First-principles data

Compound & Symmetry & Case & Method & Remark & Result \\
\hline
copper (Cu) & Fm-3m, no. 225 & F interstitial defect, under 1 bar of F2, if no compound forms & r2SCAN+rVV10 on rescaled r2SCAN geometries & not checked against measurements & log10 of the equilibrium concentration of dissolved F in atoms per host atom at 100 °C -7.7; log10 of the equilibrium concentration of dissolved F in atoms per host atom at 400 °C -6.0; log10 of the equilibrium concentration of dissolved F in atoms per host atom at 800 °C -5.2 \\
β-trisilicon tetranitride & - & substitutional Ge on the Si site adjacent to substitutional P on the Si site, charge +1, atom: P with 4 N at 1.64 to 1.66 Å, part of the defect & r2SCAN meta-GGA & - & ground-state q_Bader(P) 3.51 e \\
a-SiO2 slab with 4.1 surface OH per nm² & - & TiI4 adsorbed, 1.45 nm² cell & transition-state theory on rev-vdW-DF2//r2SCAN+rVV10 & not checked against measurements; one patch of a glass that a learned potential made; the slab has a lower form & log10 k_des (k_des in s⁻¹) for desorption of the intact molecule at 150 °C 12.5 \\
alpha-aluminium oxide & R-3c, no. 167 & C interstitial defect, charge +1, spin 1/2, about C1 symmetry, nucleus: O with 1 C at 1.45 Å and 3 Al at 1.94 to 2.08 Å, 1.45 Å from the atom with the most spin & r2SCAN on HSE06 geometries & this charge is never the stable one & ¹⁷O CQ -6.79 MHz; Voronoi spin population of the atom 0.048 electrons \\
cubic AlN (110) slab model (rock salt, Fm-3m, 16 cation layers, no substrate) & - & bare & r2SCAN on r2SCAN+rVV10 geometries & not checked against measurements & γ_surf (mean of both faces) 3.55 J/m^2; ΔE vs. bulk WZ (P63mc) 648.9 meV per cation; energy of the crystal that it was cut from relative to the bulk wurtzite (P63mc) phase 331.0 meV per cation; absolute value of the vacuum-level discontinuity across the film 0.00 eV \\
Ta(HCl)(NH2) adsorbed on N-terminated ε-TaN(10-11) & - & - & r2SCAN+rVV10//rev-vdW-DF2 & the same calculation in rev-vdW-DF2 missed its lab check; some starts fell apart, so it may be short-lived & formation energy relative to Ta(s), HCl(g), NH3(g) and H2(g) -1.22 eV \\
NH3* + F* → NH2* + HF* step on the (0001) surface of Co & - & - & harmonic transition-state theory on rev-vdW-DF2 & this method missed its lab check on barriers & log10(kf/s⁻¹) at 200 °C, per site at unit coverages 4.9; log10(kf/s⁻¹) at 300 °C, per site at unit coverages 6.2; log10(kf/s⁻¹) at 400 °C, per site at unit coverages 7.1; log10 of the reverse rate coefficient in s⁻¹ per surface site at 300 °C, for unit coverages of the reacting species 11.3 \\
gaseous BH(NH3) & - & name: amminehydridoboron & ωB97M-V//ωB97X-D3(BJ) & a ground state's spin is unsure & cation relaxation energy (E_relaxed − E_neutral geometry) -0.41 eV \\
gaseous WF5(OiPr) & - & name: pentafluoro(isopropoxo)tungsten & ωB97M-V without VV10//ωB97X-D3(BJ) & - & molecular dipole moment 5.33 D \\
amorphous oxide with a metal composition of In:Ga:Zn = 1:3:2 & - & O atom (bonded to 1 In, 1 Ga and 1 Zn; 3.36 Å from the defect) at interstitial H (charge -1; as H on metal; nearest metals Ga at 1.6 Å, Zn at 2.0 Å, Ga at 2.6 Å, Ga at 2.9 Å and Ga at 3.0 Å) & r2SCAN meta-GGA & such values missed their lab check; a learned potential made the glass; usually not the lowest form at this charge & electric quadrupole coupling constant C_Q of the O-17 nucleus 4.76 MHz; electric field gradient asymmetry parameter 0.88 \\
pair of neutral N and Mo atoms in vacuum & - & lowest electronic state found, head-on collision, by centre-of-mass energy & scalar-relativistic Hartree-Fock & not checked against measurements & apsis of the collision at 1000 eV 0.4203 Å; apsis of the collision at 3000 eV 0.2724 Å \\
Al5Mo & R-3c, no. 167 & complex of one Mo atom on an Al site and one Al vacancy & r2SCAN meta-GGA & this method missed its lab check on diffusion in compounds & Em in the basal plane 1.72 eV; activation enthalpy of diffusion perpendicular to c, ΔHf + ΔHm, at stoichiometry and 300 °C 4.98 eV; basal-plane migration barrier relative to the lowest metastable state on the path 1.34 eV; Em along c 2.22 eV; Q∥c (formation plus migration), stoichiometric crystal at 300 °C 5.48 eV; migration barrier along the c axis relative to the lowest metastable state on the path 1.84 eV \\
AbA-BcB-stacked parallel H-MoTe2 bilayer & - & under a vertical pressure of 8 GPa, sites lettered from the bottom, anions in capitals & rev-vdW-DF2 with spin-orbit coupling & not checked against measurements & Γ-point valence band edge referenced to the upper vacuum level -4.424 eV; layer 1 character of the valence-band maximum (bottom layer = 1) 47 %; layer 2 character of the valence-band maximum (bottom layer = 1) 53 %; CBM at K vs. vacuum (top surface) -4.188 eV; fraction of the CBM state localized on layer 1 from the bottom 99 %; fraction of the CBM state localized on layer 2 from the bottom 1 % \\
gaseous Mo(allyl)⁺ & - & quintet, cation of: (allyl)molybdenum & ωB97X-D3(BJ) & - & ZPVE 1.915 eV \\
zinc blende indium(III) phosphide & - & H interstitial defect, charge +1, no free-carrier scattering, 1e20 defects/cm³, 300 K, relaxation-time approximation & HSE06 (partly with r2SCAN force constants) + T-matrix and Boltzmann transport & the same calculation in r2SCAN missed its lab check on dopants that give free carriers; the defect's scattering is probably a little low; rough, as an atom is too loosely held to be harmonic & frequency below which phonons contribute 50% of κL 1.4 THz; MFP below which phonons contribute 50% of the lattice thermal conductivity 200 nm \\
amorphous phase of Hf2Si2O5N2 & - & reaction Si-N + HF → Si-F + H-N of one molecule with one Si-N bond, at one 1.7 Å bond picked as typical, with the attacked Si bonded to 2 O and 2 N, and the leaving N to 3 Si at angles of 122° and 123° to the bond & transition-state theory on r2SCAN+rVV10 & not checked against measurements; a learned potential made the glass; other bonds change too; may be several orders of magnitude too high; the search is unsure in glasses with a metal; includes the molecule's move from another atom, where it may react more easily; the attacked bond doesn't fully break; a higher saddle may lie on the way; no tunnelling or back reaction & log10 of the reaction rate constant k in s⁻¹ at 25 °C, starting from the molecular precursor state beside the bond -17.5 \\